Calculated properties

formula & space group & case & functional & remark & result \\
\hline
Ti$_{3}$TaRu$_{4}$ & No. 123 & neutral Ta antisite on the Ti site (8-fold site), cell size N$_{atoms}$ = 32 & DFT (PBEsol) & - & DOS within ~0.4 eV of E$_{F}$ 0.720 states/eV per atom \\
AuAl & Pnma & (010) surface, 3.5 Å film & r2SCAN+SOC & - & surface energy γ 1.2 J m-2 \\
Fe$_{5}$Ni$_{6}$Si & No. 12 & neutral Fe vacancy defect (next to 3 Fe, 8 Ni and 1 Si), 24-atom simulation cell, with respect to the elemental phases & HSE06 hybrid DFT & doubtful: it includes the strain energy of another functional's geometry & ΔE$_{f}$ 1.5 eV \\
SrCaNI & No. 166 & (11$\bar{2}$0) slab, film 3.9 angstroms in thickness & PET-OMat-S+D3(BJ) (machine-learned potential) & - & surface energy γ 0.5 J m-2 \\
Ba$_{4}$LiAg$_{3}$Hf$_{2}$S$_{10}$ & No. 1 & - & r2SCAN meta-GGA & - & directionally averaged hole effective mass (harmonic mean) 0.783 m0 \\
Sc2Cu2In & P4/mbm & (100) surface, 7.1 Å film & HSE06 hybrid DFT & doubtful & DOS within ~0.2 eV of E$_{F}$ 0.760 states/eV per atom \\
Ti$_{3}$W$_{2}$Rh & No. 123 & - & r2SCAN meta-GGA & - & DOS within ~0.4 eV of E$_{F}$ 0.939 states/eV per atom \\
CaZnSn & No. 216 & Ga on the Sn site, sublattice concentration 1/8 & r2SCAN meta-GGA & - & DOS within ~0.4 eV of E$_{F}$ 0.164 states/eV per atom \\